Calculated properties

Calculations on Sn3PbC2Ge2 (space group #160) with PET-MAD-S 1.6 (machine-learned potential) (remark: doubtful: the cell and its end members may not have kept one structure) yield a mixing energy relative to Pb2CGe and Sn2CGe in the R3m structure of 22.17 meV/atom.